## zirconium oxide, (100) slab, about 8 Å thick, with sulfur in place of the outermost oxygen
PBE results
electron affinity: 5.2 eV